DFT results

Mg2CdZn2Se5 (space group #119); PBEsol; electron effective mass 0.12 m_e
HfZr3Se12 (space group #8), +3% uniaxial strain along [010]; r2SCAN+D3(BJ); electron effective mass 0.40 m_e
magnesium thiogallate (space group #160); r2SCAN; electron effective mass 0.14 m_e
HgCd6S7 (space group #160); PBEsol; electron effective mass 0.09 m_e